compound  symmetry  functional  result
PbSe$_2$  C2/m, No. 12  r2SCAN+rVV10  nearest-neighbour Se–Se distance 2.36 Å; nearest-neighbour bond length d(Pb–Se) 2.96 Å
CuSbF$_6$  R$\bar{3}$, No. 148  r2SCAN  nearest-neighbour bond length d(Sb–F) 1.94 Å; nearest-neighbour bond length d(Cu–F) 2.11 Å